{"compound": "AuSc2O2", "space_group": "No. 139", "method": "r²SCAN", "enthalpy of formation [eV per atom]": -2.8}
{"compound": "Fr2MnI2Cl4", "space_group": "I4/mmm", "system": "+1% biaxial strain in the (001) plane", "method": "r2SCAN+rVV10", "cell volume per atom [Å³ per atom]": 33}
{"compound": "CrBa2SbO6", "space_group": "No. 225", "method": "GGA-PBEsol", "cell volume per atom [Å³ per atom]": 13}
{"compound": "LiAuPtTi", "space_group": "No. 119", "system": "lattice fixed to that of TiPtAuCu", "method": "MS2", "mean Fermi velocity ⟨vF⟩ [10⁵ m/s]": 2.930}
{"compound": "Ti4SbN2S", "space_group": "No. 187", "method": "MACE-MPA-0 (machine-learned potential)", "bulk modulus K [GPa]": 176}
{"compound": "Hf2ZrRh6Ga3", "space_group": "Immm", "method": "HSE", "cell volume per atom [Å³ per atom]": 15}
{"compound": "IrRu4MoNb2", "space_group": "No. 123", "method": "GGA-PBEsol", "C33 [GPa]": 423.0, "C44 [GPa]": 153.3, "Poisson's ratio (Hill)": 0.310, "longitudinal sound velocity vl (polycrystalline) [km s⁻¹]": 6.091, "speed of sound (shear waves, polycrystal) [km s⁻¹]": 3.197, "Debye temperature ΘD from the average sound velocity [K]": 435.2}
{"compound": "La3O2S", "space_group": "No. 164", "system": "lattice fixed to that of La3N2S", "method": "GGA-PBEsol", "phonon-limited in-plane resistivity ρab at 300 K [μΩ-cm]": 34.63, "phonon-limited resistivity along the c axis at 300 K [μΩ-cm]": 23.50, "λe-ph": 0.446, "300 K electron mean free path [nm]": 6.256}